First-principles data

Formula	Case	Theory	Remark	Result
the reaction NiO(CH2CHCH2)* → NiO* + CH2CHCH2* on Ni(111)	-	RPBE//rev-vdW-DF2	-	activation barrier from the adsorbed reactant 0.79 eV
Ir–CF3C(O)CC(CF3)O bond cleavage in adsorbed Ir(CF3C(O)CC(CF3)O) on Ir(111), with both fragments staying adsorbed	-	r2SCAN+rVV10//rev-vdW-DF2	the same calculation in rev-vdW-DF2 missed its lab check	activation barrier from the adsorbed reactant 1.10 eV
reaction NH3* → NH2* + H* on Ru(0001) precovered with 1.3 chd per nm²	1.59 nm² cell, chd: 1,3-cyclohexadiene	RPBE//rev-vdW-DF2	the search may have missed a lower arrangement of the layer	activation barrier from the adsorbed reactant 1.32 eV; reverse activation barrier from the separately adsorbed products 1.36 eV
dissociation of adsorbed CF3CCHC(CF2)O into CF2CCHC(CF2)O* and F* on Al-terminated θ-CuAl2(001)	-	RPBE//rev-vdW-DF2	the barrier may be far too high, as the path may not begin at the reactant's lowest pose	activation barrier from the adsorbed reactant 0.51 eV
loss of one H atom from adsorbed CH3C(CH2)N to the Mo(321) surface, leaving CH3C(CH)N* and H*	-	optB88-vdW//rev-vdW-DF2	the same calculation in rev-vdW-DF2 missed its lab check	activation barrier from the adsorbed reactant 0.50 eV
surface reaction SiH3SiH2(ad) → SiH3(ad) + SiH2(ad) on Si-terminated TiSi2(021) (C49 phase, axis order a < c < b)	-	optB88-vdW//rev-vdW-DF2	the same calculation in rev-vdW-DF2 missed its lab check	activation barrier from the adsorbed reactant 0.59 eV
Rh(CH2CHCH2)3(a) → Rh(CH2CHCH2)2(a) + CH2CHCH2(a) on hydrogen-precovered rhodium (111) at 5.1 H nm⁻²	supercell area of 1.57 nm²	rev-vdW-DF2	this method missed its lab check on clean surfaces' barriers; only an estimate, as no saddle converged	activation barrier from the adsorbed reactant 0.38 eV
decomposition of adsorbed Ta(NH)I4 to adsorbed Ta(NH)I3 and adsorbed I on the nitrogen-terminated (10-11) face of ε-TaN	-	optB88-vdW//rev-vdW-DF2	the same calculation in rev-vdW-DF2 missed its lab check; a reactant or product has no intact minimum	activation barrier from the adsorbed reactant 0.04 eV
reaction CH4* → CH3* + H* on Al/Ni-terminated NiAl(110) precovered with 5.3 CH3 per nm²	supercell area of 0.94 nm²	RPBE//rev-vdW-DF2	-	activation barrier from the adsorbed reactant 1.75 eV; reverse activation barrier from the separately adsorbed products 0.74 eV; energy of the transition state relative to the gas-phase reactant 1.81 eV; energy of the transition state less that on the clean surface, both relative to the gas 0.10 eV
the reaction NH3* → NH2* + H* on Al/Rh-terminated RhAl(110)	-	rev-vdW-DF2	this method missed its lab check	activation barrier from the adsorbed reactant 1.14 eV; energy of the transition state relative to the gas-phase reactant 0.26 eV
loss of one Cl atom from adsorbed SiHCl3 to the Cu(111) surface, leaving SiHCl2* and Cl*	-	RPBE//rev-vdW-DF2	the reactant is unbound in this method, so this means little	activation barrier from the adsorbed reactant 1.17 eV
splitting of chemisorbed SiCl2OCH3 into adsorbed SiClOCH3 and a chlorine adatom on Si-terminated NbSi2(10-12)	-	r2SCAN+rVV10//rev-vdW-DF2	the same calculation in rev-vdW-DF2 missed its lab check; the surface itself rearranges	activation barrier from the adsorbed reactant 0.52 eV
elementary step Ta(CO)3* + * → Ta(CO)2* + CO* on Si-terminated TaSi2(10-12)	-	rev-vdW-DF2	this method missed its lab check	activation barrier from the adsorbed reactant 0.39 eV
the reaction Si3H8* → SiH3SiHSiH3* + H* on Si-terminated tetragonal WSi2(112)	-	optB88-vdW//rev-vdW-DF2	the same calculation in rev-vdW-DF2 missed its lab check	activation barrier from the adsorbed reactant 0.39 eV; energy of the transition state relative to the gas-phase reactant -0.24 eV
the reaction AlBr2Cl* → AlBr2* + Cl* on Al-terminated Al3Ti(110)	-	r2SCAN+rVV10//rev-vdW-DF2	the same calculation in rev-vdW-DF2 missed its lab check	activation barrier from the adsorbed reactant 0.23 eV; energy of the transition state relative to the gas-phase reactant -2.00 eV
Al(CH2CHCH2)Cl(ads) → AlCl(ads) + CH2CHCH2(ads) on mixed-terminated (Al/Co) CoAl(110)	-	r2SCAN+rVV10//rev-vdW-DF2	the same calculation in rev-vdW-DF2 missed its lab check; the slab's lower magnetic state isn't used	activation barrier from the adsorbed reactant 0.13 eV
HCHO* dissociation to HCO* + H* on the TiN(100) surface exposing both N and Ti	-	optB88-vdW//rev-vdW-DF2	the same calculation in rev-vdW-DF2 missed its lab check	activation barrier from the adsorbed reactant 1.30 eV; energy of the transition state relative to the gas-phase reactant -0.10 eV
splitting of adsorbed SiClN(C(CH3)(NCH3))(CH3) into surface-bound SiCl and N,N'-dimethylacetamidinate fragments on the NiSi2(111) face terminated by silicon	Me-amd: N,N'-dimethylacetamidinate	rev-vdW-DF2	this method missed its lab check	activation barrier from the adsorbed reactant 0.88 eV
decomposition of SiH2F* into SiH2* and F* over the Mo/Si-terminated (110) facet of MoSi2 in its tetragonal phase	-	rev-vdW-DF2	this method missed its lab check	activation barrier from the adsorbed reactant 0.89 eV
reaction H2* → 2 H* on Mo/N-terminated β-Mo2N(001)	-	RPBE//rev-vdW-DF2	-	activation barrier from the adsorbed reactant 0.17 eV; energy of the transition state relative to the gas-phase reactant -0.16 eV
formation of SiN(C(CH3)(NCH(CH3)2))(CH(CH3)2)* and H* from SiHN(C(CH3)(NCH(CH3)2))(CH(CH3)2)* on the CoSi(100) surface terminated by Co and Si atoms	-	rev-vdW-DF2	this method missed its lab check	activation barrier from the adsorbed reactant 0.42 eV
loss of the N(CH3)2 ligand from Al(N(CH3)2)(CH3)* to form Al(CH3)* and N(CH3)2* on the Al-terminated (110) surface of Al3Ta	-	RPBE//rev-vdW-DF2	-	activation barrier from the adsorbed reactant 0.88 eV